Calculated properties

Ge2Se8SiSn [P-4, No. 81] by DFT-LDA -> calculated band gap 1.1 eV